{"formula": "MoP", "sg": "P63/mmc", "xc": "revTPSS", "density of states within about 0.2 eV of the Fermi energy [states/eV per atom]": 0.412, "mean Fermi velocity ⟨v_F⟩ [10⁵ m/s]": 6.224}
{"formula": "K2Hg2BiSb", "sg": "P-6m2", "xc": "MACE-MPA-0+D3(BJ) (machine-learned potential)", "remark": "doubtful: it relaxed to a cell whose proportions differ from the given one's by over 8%", "Hill shear modulus [GPa]": 12.36, "Young's modulus E in the Hill approximation [GPa]": 31.79, "C11 [GPa]": 54.11, "C12 [GPa]": 28.79, "C13 [GPa]": 15.23, "C33 [GPa]": 23.63}